At the PBE0-D3(BJ)/SMD//B3LYP-D4 with no outer waters level, [WO2(OH)2(H2O)2](aq) + C2H4O2(aq) = [WO2(C2H3O2)(OH)(H2O)2](aq) + H2O (ligand, in any protonation state: acetate) (remark: not checked against measurements, and ωB97M-V/SMD's mean absolute error on binding constants is 9.3 log units) shows a log K at 25 °C of -0.4. At the r²SCAN+rVV10//rev-vdW-DF2 level, the surface reaction SiF2CH3* → CH3* + SiF2* on the Si termination of HfSi(210) indexed with b < c < a (remark: the same calculation in rev-vdW-DF2 missed its lab check) shows a forward activation barrier from the adsorbed reactant of 1.10 eV. According to r²SCAN, a Ga atom (bonded to 5 O at 1.87 to 2.07 Å) in amorphous In-Ga-O with In:Ga = 2:1 (defect-free quenched configuration #4) (remark: such values missed their lab check; a learned potential made the glass) has a ⁷¹Ga quadrupole coupling C_Q (eQV_zz/h) of 29.7 MHz and an asymmetry ηQ of the quadrupole coupling tensor of 0.42. According to HSE06-D3(BJ)//r²SCAN+rVV10 with a ωB97M-V cluster correction, the reaction N-Si(SiCl3)Cl2* + NH2 → N-Si(SiCl3)Cl(NH2)* + Cl (ligand's substitution by a radical; following N-H* + Si2Cl6 → N-Si(SiCl3)Cl2* + HCl; the grafted Si is bonded to one NH of the surface; SiCl3 = trichlorosilyl) on β-Si3N4(0001) with 6.0 NH2 and 6.0 NH per nm² (1.50 nm² cell) (remark: not checked against measurements) has a reaction energy from separated reactants to separated products of -0.03 eV. According to RPBE, a single Ta atom adsorbed on the Pt(111) surface at a biaxial tensile strain of 1.5% (remark: not checked against measurements) has an adatom migration barrier for hopping in the most favourable direction of 0.304 eV. According to RPBE on rescaled rev-vdW-DF2 geometries, inward Si diffusion at Ir(111) (1.7 Si nm⁻², incorporation from the most stable surface site into the most stable subsurface site (2.15–4.3 Å deep)) (remark: not checked against measurements; the saddle leads to a state with a displaced host atom) has a ZPE-uncorrected overall barrier of 4.35 eV. According to r²SCAN+rVV10, an adsorbed V monomer on Ru(0001) with a complete H adlayer occupying the threefold fcc sites (remark: this method missed its lab check on metal adatoms; one such structure, met by chance) has an adsorption energy from the free atom, once it has entered or rearranged the surface of -3.870 eV. According to HSE06, Mo on Si's site in diamond cubic Si in Fd-3m (charge -1, 1 unpaired electron) (remark: from a small supercell, whose images affect the defect strongly; the force constants are rough) has a Mo–Si stretching force constant for the 4 nearest Si neighbors of 10.2 eV/Å². According to r²SCAN, Li_i in amorphous Ti37Al27C36 (initial guess: largest voids, structure relaxed, mean across sites) (remark: not checked against measurements; a learned potential made the glass; an estimate, as the glass settled further at some sites) has a solution energy relative to bulk Li of 0.24 eV. According to rev-vdW-DF2, substitutional Al on the Se site in freestanding InSe monolayer (remark: such values missed their lab check) has a (0/-) CTL above the VBM of 1.16 eV, a (0/-) CTL below the CBM of 0.30 eV and a (0/-1) transition level referenced to vacuum of -5.00 eV. At the LAK on r²SCAN geometries level, an O atom (bonded to 1 In and 2 Ga; 3.42 Å from the defect) at interstitial H (charge +1; as a hydroxyl; nearest metals Ga at 2.4 Å, Ga at 2.5 Å, Ga at 2.7 Å, Ga at 2.7 Å and In at 3.5 Å) in amorphous In-Ga-O with In:Ga = 1:5 (remark: such values missed their lab check; a learned potential made the glass; includes a lasting rearrangement of the glass) shows a ¹⁷O C_Q of 4.62 MHz. According to rev-vdW-DF2//r²SCAN+rVV10, the reaction Cu* + 2 Cl* + Htfac(g) → Cu vacancy + CuCl(tfac)(g) + HCl(g) (tfac = trifluoroacetylacetonate) at a top Cu atom (originally bonded to 4 Cl) on (001) CuCl2 (1.67 nm² surface cell) (remark: r2SCAN+rVV10 missed its lab check on which materials etch; a lower magnetic state may exist; its electronic state is in doubt) has a total reaction energy per atom removed of 2.62 eV. At the PBEsol on r²SCAN geometries level, Rh_{i} diffusion in Ti2AlC in #194 (remark: not checked against measurements) shows a migration barrier within the (001) plane of 0.53 eV, an Em (3D), upper bound of 7.83 eV and a highest saddle-point energy along the Rh diffusion path relative to bulk Rh of 0.43 eV. According to G0W0 from r²SCAN + r²SCAN relaxation energies, an antimony-for-phosphorus substitution (Sb_{P}) in ordered In0.25Al0.75P in #215 (chemically ordered alloy) (remark: the host's gap may be too narrow; not converged with the cell's size; not checked against measurements) has a (+/0) CTL above the VBM of 0.09 eV. According to HSE06 on r²SCAN geometries, an O atom (bonded to 3 In; 2.75 Å from the defect) at interstitial H (charge -1; as H on metal; nearest metals Zn at 1.7 Å, Zn at 2.0 Å, In at 2.4 Å, In at 2.8 Å and Ga at 3.6 Å) in a-In–Ga–Zn–O with cation ratio In:Ga:Zn = 2:3:1 (remark: such values missed their lab check; a learned potential made the glass; usually not the lowest form at this charge; includes a lasting rearrangement of the glass) has a ¹⁷O C_Q of 5.46 MHz. According to HISS + one-dimensional multiphonon theory with HSE06 coupling, a copper-for-zirconium substitution (Cu_{Zr}) in baddeleyite (ZrO2) (spin state with total moment 3 μB for defect charge +2 and 2 μB for defect charge +1) (remark: the same atoms are lower as another defect; the spin is unsure; the host also self-traps holes; from an extrapolated curve; such values missed their lab check badly, and real capture can be far faster) has a direct non-radiative multiphonon capture cross-section for holes at 300 K, defect initially in charge state +1 of 7.3e-17 cm². According to ωB97M-V//ωB97X-D3(BJ), the gas-phase reaction AlH2(C2H5) + H2 → AlH3 + C2H6 has a reaction enthalpy ΔHr (298 K) of -21.9 kJ mol⁻¹, a reaction Gibbs free energy (T = 100 °C, p = 1 bar) of -22.2 kJ mol⁻¹, a reaction Gibbs free energy (T = 200 °C, p = 1 bar) of -21.9 kJ mol⁻¹, a reaction Gibbs free energy (T = 300 °C, p = 1 bar) of -21.3 kJ mol⁻¹ and a reaction Gibbs free energy (T = 400 °C, p = 1 bar) of -20.4 kJ mol⁻¹. At the rev-vdW-DF2 level, the band of the Hf-O stretch of OH bonded to Hf (mixed with the Hf-O stretch of O bonded to Hf and Si; the lower in wavenumber of 2 such; one mode per cell) at the reacting site after the step Hf-O-H* + SiH(NMe2)3 → Hf-O-SiH(NMe2)2* + HNMe2 (earlier: HfCl4 binds at O-H and loses Cl as HCl, then H2O replaces the grafted group's Cl with OH, releasing HCl (three times)) on low-cristobalite SiO2(101) (single-silanol coverage: 4.9 nm⁻²) (cell area 1.6 nm²) (remark: the product may have lower forms) shows a ⟨d⟩ of the stretching bonds of 2.062 Å. According to rev-vdW-DF2 on r²SCAN+rVV10 geometries, the reaction Si-O + H2 → Si-H + H-O of one molecule with one Si-O bond in Al2SiO5 with an amorphous structure (avg. over 3 typical bond sites) (remark: barely checked against measurements; a learned potential made the glass; probably about 0.2 eV too low, to judge by coupled cluster on molecules; the search is unsure in glasses with a metal; at some sites the attacked bond doesn't fully break) has a transition-state energy relative to the gas-phase molecule and pristine glass of 2.70 eV and an activation energy relative to the molecule's lowest-energy state next to the bond of 2.59 eV. According to rev-vdW-DF2, the band of the N-H stretch of NH bonded to three Mo (one mode per cell) at the reacting site after the step NH2* → NH* + H* (earlier: NH2 is adsorbed alone) on clean Mo(110) (cell area 1.1 nm²) (remark: not checked against measurements; the product may have lower forms) has an IR intensity per cell with the field normal to the surface of 18 km/mol. According to r²SCAN molecular dynamics, the recoil ejection of F from the surface of rearranged form of fluorinated rutile TiO2(110), with terminal F and bridging F (T = 0 K, cell area A = 1.15 nm², E_recoil = 6.419 eV, outward and ⊥ surface, outermost F bound to 1 surface Ti, single trajectory) has an E⊥(F) at t = 7.01 fs of 4.73 eV, an E⊥(F) at t = 15.67 fs of 2.83 eV, an E⊥(F) at t = 26.98 fs of 1.63 eV, an E⊥(F) at t = 38.99 fs of 1.08 eV and an E⊥(F) at t = 56.27 fs of 0.80 eV. At the ωB97M-V/SMD//B3LYP-D4 level, the transition state in the aqueous oxidation of the Si-Ge bond of SiH2(GeH3)-GeH3 (a cluster model of SiGe) by H2O2 (4 further explicit waters, etchant at 1 mol/L, one-step oxidation; at this point: Si-O forms, Ge-O forms, Si-Ge breaks, O-O breaks and 4 H transfers) shows a Wiberg bond order between the central Si and the leaving Ge of 0.66, an IAO atomic charge at the Si centre of 0.58 e, an IAO atomic charge on the departing Ge atom of 0.13 e and a Wiberg bond index of the forming Si–O bond of 0.49. At the HSE06 level, Ga on Hf's site next to a vacancy of O in HfZrO4 in Pc (polar orthorhombic phase, Hf and Zr in alternate (001) planes, charge +2, spin 1/2, on the O site with 2 Hf and 1 Zr at a mean 2.11 Å, about C1 symmetry, nucleus: O with 1 Hf at 2.07 Å, 2 Zr at 2.07 to 2.19 Å and 1 Ga at 2.37 Å, 2.71 Å from the atom with the most spin) shows a PAW-sphere p spin population of the atom of 0.029 electrons. According to rev-vdW-DF2, Al(CH2CHCH2)I* → Al(CH2CHCH2)* + I* on the Al-terminated Ni2Al3(10-11) surface (remark: this method puts whole depositions too far uphill) has a reaction energy for separately adsorbed reactants and products of -0.05 eV. According to HSE06, substitutional N on an O site with added F near the amorphous SiO2/amorphous InGaZnO4 interface (6.5 Å deep in a-InGaZnO4, measured from interface 1) (remark: one site in one model; shallow levels aren't counted; includes a wider rearrangement of the stack; its depth differs with its charge) has a stable charge state at the a-InGaZnO4 VBM of 6 e and a stable charge q with the Fermi energy at the amorphous InGaZnO4 conduction-band edge of -2 e. According to HSE06 on r²SCAN geometries, the nearest metal to an H on metal at an O vacancy holding two H (charge 0) in amorphous In-Ga-Zn oxide (In:Ga:Zn = 3:1:1) (remark: such values missed their lab check, which had only other elements; a learned potential made the glass; some sites aren't minima in HSE06) has a mean abs(C_Q) of ¹¹⁵In over 6 sites where the atom is In of 261 MHz, a minimum magnitude of the ¹¹⁵In quadrupolar coupling constant C_Q over 6 In sites of 129 MHz, a largest ¹¹⁵In NMR quadrupolar coupling magnitude C_Q among 6 sites where the atom in question is indium of 383 MHz and a standard deviation (1σ) of the magnitude of the ¹¹⁵In quadrupolar coupling constant C_Q over 6 In sites of 100 MHz. At the DD-PBE0 on HSE06 geometries level, the nitrogen–vacancy complex (N_{O}–V_{In}) in InGaZnO4 in #10 (Ga and Zn ordered in rows, charge +1, spin 1/2, on the In site with 6 O at a mean 2.19 Å and the O site with 1 Ga and 3 In at a mean 2.15 Å, about C1 symmetry) shows an integrated spin density summed over all Ga sites of 0.00 electrons, an integrated spin density summed over all In sites of 0.02 electrons, an integrated spin density summed over all N sites of 0.71 electrons, an integrated spin density summed over all O sites of 0.27 electrons and an integrated spin density summed over all Zn sites of 0.00 electrons. At the harmonic transition-state theory on rev-vdW-DF2 level, the reaction TiCpCl3* → TiCpCl2* + Cl* on Si-terminated C54-TiSi2(111) precovered with 5.1 I per nm² (1.36 nm² cell) (remark: this method missed its lab check on clean surfaces' barriers; may be too fast, as any rise to the separated fragments isn't counted) shows a base-10 logarithm of the forward reaction rate constant in s⁻¹ at 200 °C of 5.7, a base-10 logarithm of the forward reaction rate constant in s⁻¹ at 300 °C of 6.8 and a base-10 logarithm of the forward reaction rate constant in s⁻¹ at 400 °C of 7.5. According to r²SCAN+rVV10, the etch step (*C)Si(OH)3 + H2O(g) → *CH + Si(OH)4(g) (H2O breaking the last Si-C back bond; once the site has reacted with 2 H2O) on 4H-SiC(0001), with one H on each top Si atom (0.98 nm² cell) (remark: on the hexagonally stacked one of this polytype's two terraces) has a ZPE(TS) − ZPE(adsorbed reactant) of 0.01 eV, a zero-point correction to the barrier measured from the separated reactants of 0.12 eV and a ZPE correction to E_ads (before reaction) of 0.11 eV. At the r²SCAN+rVV10 level, the etch step (*Ge)(*GeF)GeF2 + F(g) → (*GeF)GeF3 + *Ge• (F• breaking the Ge-Ge back bond; once the site has reacted with 1 F2) on Ge(110) capped by a monolayer of F, one on each topmost Ge (1.36 nm² surface cell) shows a d(Ge–F) of the new bond in the product of 1.69 Å. According to r²SCAN ΔSCF on HSE06 geometries, an O atom (bonded to 3 Hf at 2.03 to 2.18 Å; 3.8 Å from the defect's centre; 3.9 Å into the amorphous HfO2 from the interface) at an O vacancy (charge -2; 0.5 Å into the amorphous HfO2 from the interface) in a stack of amorphous HfO2 on amorphous Al2O3 (remark: atoms' shifts narrowly missed their lab check; one small model of the interface; includes a wider rearrangement of the stack) has an O 1s BE shift (reference: mean peak position inside the amorphous HfO2, defect absent) of -0.42 eV. According to LAK on r²SCAN geometries, an In atom (neighbours O at 2.11, 2.16, 2.18 and 2.22 Å; H at 1.76 Å; nearest metal In at 3.09 Å; 1.76 Å from the defect) at an O vacancy with one H 2.3 Å away (charge -1; as H on metal; the missing O was bonded to 3 In; the metals nearest to the vacant site are In at 1.5 Å, In at 1.9 Å, In at 2.3 Å, In at 3.1 Å and In at 3.5 Å) in a-In–Ga–Zn–O with cation ratio In:Ga:Zn = 10:1:1 (remark: such values missed their lab check, which had only other elements; a learned potential made the glass; it may ionize in a larger cell; metals trap two of the electrons, and in HSE06 such forms are almost never as stable as charge +1) has an indium-115 quadrupolar coupling C_Q of -328 MHz and an asymmetry ηQ of the quadrupole coupling tensor of 0.72.